Computed values

With a mean-field microkinetic model on optB88-vdW//rev-vdW-DF2 (worse than guessing on published processes), we obtain for Rh growth on Rh(111) by thermal ALD with alternating Rh(cod)(acac) and HCHO exposures (doses: 10 Pa for 2 s then 100 Pa for 10 s, with 5 s purges, acac: acetylacetonate, cod: 1,5-cyclooctadiene) (remark: this model missed its lab check; the model has no sink for the precursor's carbon, so any that stays limits growth; no growth of Rh, with solid C favoured; that may be false, as this functional puts deposition too far uphill) a net Rh GPC at 200 °C of 0.00 atoms/nm², a net Rh GPC at 300 °C of 0.00 atoms/nm² and a net Rh GPC at 400 °C of 0.00 atoms/nm². Calculations on thermal ALD of RhSi on Si-terminated MnP-type RhSi(011) (axes b < a < c) from Rh(acac)(CO)2, then SiCl4, then H2 (doses: 10 Pa for 2 s then 100 Pa for 10 s then 100 Pa for 10 s, with 5 s purges, acac: acetylacetonate) with a mean-field microkinetic model on rev-vdW-DF2 (worse than guessing on published processes) (remark: this model missed its lab check; growth from the precursor alone may be false; the precursor already loosens a ligand as it lands; the model has no sink for the precursor's carbon, so any that stays limits growth; self-limited growth, off the film's composition) yield a net Rh GPC at 400 °C of 5.7 atoms/nm² and a net Si GPC at 400 °C of 0.54 atoms/nm².